DFT results

| formula | space group | case | theory | tensile surface stress τ averaged over in-plane directions [N/m] |
|---|---|---|---|---|
| Cu3TaTe4 | P-43m | (110) surface, ending in half a plane of Cu2Te2 over CuTaTe2 | r2SCAN+rVV10 | 0.1 |
| Ti2NiP5 | Pnma | (100) surface, ending in P over P and TiNi | DFT-r2SCAN | 1.7 |
| Hf5N2 | #15 | (331)-oriented surface, a half-occupied layer of Hf5N2 termination above Hf5N2 | DFT-r2SCAN | 2.0 |
| C16H10N4O8Zn2 | P21/c | (10-1) surface, ending in 2 O (out of H2O4) over half a plane of C, H2O2 (out of H2O4) and CN | r2SCAN+rVV10 | 0.0 |
| YCoGe2 | Cmcm | (001) surface, ending in YCoGe2 over YCoGe2 | DFT-r2SCAN | 2.5 |
| BaMgGe | #129 | (001)-oriented surface, Ba termination above Ge | DFT-r2SCAN | 0.9 |
| FeB-type titanium monosilicide | - | (210)-oriented surface, Si termination above Ti | DFT-r2SCAN | 2.0 |
| Ce2NiGa10 | #139 | (107)-oriented surface, Ga termination above 2 Ga | DFT-r2SCAN | 2.0 |
| ScIr3B2 | #191 | (11-21)-oriented surface, a half-occupied layer of Ir termination above ScIr2B2 | DFT-r2SCAN | 5.5 |
| Ca3Au2Ga4 | #12 | (001)-oriented surface, CaGa termination above Au | DFT-r2SCAN | 1.0 |
| L21 ScAg2In | - | (100)-oriented surface, a half-occupied layer of Ag termination above ScIn | DFT-r2SCAN | 1.3 |
| Pu3Si2 | #14 | (10-1)-oriented surface, Pu termination above Pu and 2 Si | DFT-r2SCAN | 0.2 |
| V5Se4 | #12 | (20-1)-oriented surface, Se termination above V | DFT-r2SCAN | 0.5 |
| Ti2In5 | #127 | (110)-oriented surface, 2 In (out of TiIn2) termination above Ti (out of TiIn2) and 2 In | DFT-r2SCAN | 1.9 |
| Ca3Tl | Fm-3m | (110) surface, ending in Ca3Tl over Ca3Tl | DFT-r2SCAN | 1.5 |
| Zr3Al2O | P4132 | (100) surface, ending in Zr over Al | DFT-r2SCAN | 1.5 |
| Ca8Al3 | #2 | (1-10)-oriented surface, Ca termination above Ca and Ca2Al2 | DFT-r2SCAN | 0.3 |
| TeSe2 | R-3m | (10-110) surface, ending in Se over Se, Te and Se | r2SCAN+rVV10 | 0.1 |
| LaB3O6 (lanthanum metaborate) | #15 | (010)-oriented surface, 2 B termination above 2 O | DFT-r2SCAN | 0.4 |
| Nb5Si3B | #193 | (0001)-oriented surface, a half-occupied layer of Nb2B termination above Nb3Si3 | DFT-r2SCAN | 1.1 |
| La4PtTe2S | #10 | (001)-oriented surface, a half-occupied layer of Te termination above La | r2SCAN+rVV10 | 0.3 |
| Ti4N5 | I4/m | (110) surface, ending in half a plane of N over Ti and N | DFT-r2SCAN | -0.5 |
| Cu7Ge | #225 | (110)-oriented surface, a half-occupied layer of Cu termination above Cu3Ge | DFT-r2SCAN | 1.8 |
| Nb5Te4 | #87 | (110)-oriented surface, Te termination above Nb | DFT-r2SCAN | -0.6 |
| FeSb2O6 | #136 | (001)-oriented surface, a half-occupied layer of FeO2 termination above SbO2 | DFT-r2SCAN | 1.2 |
| MgCu2-type ZrZn2 | - | (100)-oriented surface, a half-occupied layer of Zn termination above Zr | DFT-r2SCAN | 1.5 |
| YRhGe | #62 | (100)-oriented surface, a half-occupied layer of Y termination above Rh | DFT-r2SCAN | 1.9 |
| La2AuSn2 | #12 | (010)-oriented surface, La2AuSn2 termination above La2AuSn2 | DFT-r2SCAN | 0.5 |
| Pd | Fm-3m | (100) surface, ending in Pd over Pd | DFT-r2SCAN | 2.1 |
| BaPdTe | P63/mmc | (10-12) surface, ending in PdTe over 2 Ba | r2SCAN+rVV10 | 0.1 |
| Ta4Nb3 | #166 | (0001)-oriented surface, Nb termination above Ta, Ta, Nb and Ta | DFT-r2SCAN | 1.5 |
| Ca2MnPt3Ge4 | #115 | (112)-oriented surface, PtGe termination above Ca2MnPtGe2 | DFT-r2SCAN | 1.3 |